Calculated properties

With G0W0@ωB97X-D3(BJ)//ωB97X-D3(BJ), we obtain for gaseous AsCl3 (name: arsenic trichloride) (remark: not checked against measurements) a binding energy of occupied level 7, counted from the highest, with levels of like energy grouped of 25.5 eV and a binding energy of occupied level 8, counted from the highest, with levels of like energy grouped of 27.0 eV.
With G0W0@ωB97X-D3(BJ)//ωB97X-D3(BJ), we obtain for gaseous (CF3)2CO (name: hexafluoroacetone) a binding energy of occupied level 7, counted from the highest, with levels of like energy grouped of 17.1 eV, a binding energy of occupied level 8, counted from the highest, with levels of like energy grouped of 17.9 eV and a binding energy of occupied level 9, counted from the highest, with levels of like energy grouped of 18.5 eV.
With G0W0@ωB97X-D3(BJ)//ωB97X-D3(BJ), we obtain for gaseous Ti(SH)4 (name: tetrakis(sulfanyl)titanium) (remark: not checked against measurements) a binding energy of occupied level 7, counted from the highest, with levels of like energy grouped of 22.1 eV and a binding energy of occupied level 8, counted from the highest, with levels of like energy grouped of 22.6 eV.
With G0W0@ωB97X-D3(BJ)//ωB97X-D3(BJ), we obtain for gaseous ZrCl3(OiPr) (name: trichloro(isopropoxo)zirconium) (remark: not checked against measurements) a binding energy of occupied level 7, counted from the highest, with levels of like energy grouped of 13.6 eV, a binding energy of occupied level 8, counted from the highest, with levels of like energy grouped of 13.8 eV, a binding energy of occupied level 9, counted from the highest, with levels of like energy grouped of 14.3 eV, a binding energy of occupied level 10, counted from the highest, with levels of like energy grouped of 14.5 eV, a binding energy of occupied level 11, counted from the highest, with levels of like energy grouped of 15.6 eV and a binding energy of occupied level 12, counted from the highest, with levels of like energy grouped of 16.2 eV.
With G0W0@ωB97X-D3(BJ)//ωB97X-D3(BJ), we obtain for gaseous Mo(cod)(CO) (name: carbonyl(1,5-cyclooctadiene)molybdenum) (remark: not checked against measurements) a binding energy of occupied level 7, counted from the highest, with levels of like energy grouped of 12.0 eV, a binding energy of occupied level 8, counted from the highest, with levels of like energy grouped of 12.6 eV, a binding energy of occupied level 9, counted from the highest, with levels of like energy grouped of 13.1 eV, a binding energy of occupied level 10, counted from the highest, with levels of like energy grouped of 13.5 eV, a binding energy of occupied level 11, counted from the highest, with levels of like energy grouped of 13.7 eV and a binding energy of occupied level 12, counted from the highest, with levels of like energy grouped of 14.0 eV.
Calculations on gaseous GeF2(OH)2 (name: difluorodihydroxygermane) with G0W0@ωB97X-D3(BJ)//ωB97X-D3(BJ) yield a binding energy of occupied level 7, counted from the highest, with levels of like energy grouped of 18.0 eV and a binding energy of occupied level 8, counted from the highest, with levels of like energy grouped of 18.3 eV.
With G0W0@ωB97X-D3(BJ)//ωB97X-D3(BJ), we obtain for gaseous PGMEA (name: 1-methoxy-2-propyl acetate) a binding energy of occupied level 7, counted from the highest, with levels of like energy grouped of 13.4 eV, a binding energy of occupied level 8, counted from the highest, with levels of like energy grouped of 13.7 eV, a binding energy of occupied level 9, counted from the highest, with levels of like energy grouped of 14.1 eV, a binding energy of occupied level 10, counted from the highest, with levels of like energy grouped of 14.6 eV, a binding energy of occupied level 11, counted from the highest, with levels of like energy grouped of 15.0 eV and a binding energy of occupied level 12, counted from the highest, with levels of like energy grouped of 15.7 eV.
Calculations on gaseous CClBrI (name: bromochloroiodomethyl radical) with G0W0@ωB97X-D3(BJ)//ωB97X-D3(BJ) (remark: not checked against measurements) yield a binding energy of occupied level 7, counted from the highest, with levels of like energy grouped of 13.5 eV, a binding energy of occupied level 8, counted from the highest, with levels of like energy grouped of 14.6 eV, a binding energy of occupied level 9, counted from the highest, with levels of like energy grouped of 15.0 eV, a binding energy of occupied level 10, counted from the highest, with levels of like energy grouped of 15.4 eV, a binding energy of occupied level 11, counted from the highest, with levels of like energy grouped of 18.7 eV and a binding energy of occupied level 12, counted from the highest, with levels of like energy grouped of 19.3 eV.
Calculations on gaseous SiHMe3 (name: trimethylsilane) with G0W0@ωB97X-D3(BJ)//ωB97X-D3(BJ) yield a binding energy of occupied level 7, counted from the highest, with levels of like energy grouped of 16.3 eV.
With G0W0@ωB97X-D3(BJ)//ωB97X-D3(BJ), we obtain for gaseous CoCl (name: cobalt monochloride) (remark: not checked against measurements) a binding energy of occupied level 7, counted from the highest, with levels of like energy grouped of 11.9 eV, a binding energy of occupied level 8, counted from the highest, with levels of like energy grouped of 11.9 eV, a binding energy of occupied level 9, counted from the highest, with levels of like energy grouped of 12.4 eV and a binding energy of occupied level 10, counted from the highest, with levels of like energy grouped of 23.3 eV.
With G0W0@ωB97X-D3(BJ)//ωB97X-D3(BJ), we obtain for gaseous NO (name: nitric oxide) (remark: not checked against measurements) a binding energy of occupied level 7, counted from the highest, with levels of like energy grouped of 22.0 eV, a binding energy of occupied level 8, counted from the highest, with levels of like energy grouped of 23.2 eV and a binding energy of occupied level 9, counted from the highest, with levels of like energy grouped of 37.7 eV.
Calculations on gaseous W(OMe)3 (name: trimethoxotungsten) with G0W0@ωB97X-D3(BJ)//ωB97X-D3(BJ) (remark: not checked against measurements) yield a binding energy of occupied level 7, counted from the highest, with levels of like energy grouped of 11.9 eV, a binding energy of occupied level 8, counted from the highest, with levels of like energy grouped of 12.2 eV, a binding energy of occupied level 9, counted from the highest, with levels of like energy grouped of 14.8 eV, a binding energy of occupied level 10, counted from the highest, with levels of like energy grouped of 15.2 eV, a binding energy of occupied level 11, counted from the highest, with levels of like energy grouped of 15.5 eV and a binding energy of occupied level 12, counted from the highest, with levels of like energy grouped of 15.5 eV.
With G0W0@ωB97X-D3(BJ)//ωB97X-D3(BJ), we obtain for gaseous Rh(hfac)(C2H4) (name: (ethylene)(hexafluoroacetylacetonato)rhodium) (remark: not checked against measurements) a binding energy of occupied level 7, counted from the highest, with levels of like energy grouped of 12.0 eV, a binding energy of occupied level 8, counted from the highest, with levels of like energy grouped of 12.5 eV, a binding energy of occupied level 9, counted from the highest, with levels of like energy grouped of 13.3 eV, a binding energy of occupied level 10, counted from the highest, with levels of like energy grouped of 14.3 eV, a binding energy of occupied level 11, counted from the highest, with levels of like energy grouped of 14.9 eV and a binding energy of occupied level 12, counted from the highest, with levels of like energy grouped of 15.1 eV.
Calculations on gaseous CrOCl2 (name: dichlorooxochromium) with G0W0@ωB97X-D3(BJ)//ωB97X-D3(BJ) (remark: not checked against measurements) yield a binding energy of occupied level 7, counted from the highest, with levels of like energy grouped of 13.1 eV, a binding energy of occupied level 8, counted from the highest, with levels of like energy grouped of 13.5 eV, a binding energy of occupied level 9, counted from the highest, with levels of like energy grouped of 13.8 eV, a binding energy of occupied level 10, counted from the highest, with levels of like energy grouped of 14.2 eV, a binding energy of occupied level 11, counted from the highest, with levels of like energy grouped of 14.9 eV and a binding energy of occupied level 12, counted from the highest, with levels of like energy grouped of 15.1 eV.
Calculations on gaseous MoCp2(OMe) (name: bis(cyclopentadienyl)(methoxo)molybdenum) with G0W0@ωB97X-D3(BJ)//ωB97X-D3(BJ) (remark: not checked against measurements) yield a binding energy of occupied level 7, counted from the highest, with levels of like energy grouped of 9.4 eV, a binding energy of occupied level 8, counted from the highest, with levels of like energy grouped of 9.6 eV, a binding energy of occupied level 9, counted from the highest, with levels of like energy grouped of 9.8 eV, a binding energy of occupied level 10, counted from the highest, with levels of like energy grouped of 9.8 eV, a binding energy of occupied level 11, counted from the highest, with levels of like energy grouped of 10.1 eV and a binding energy of occupied level 12, counted from the highest, with levels of like energy grouped of 10.3 eV.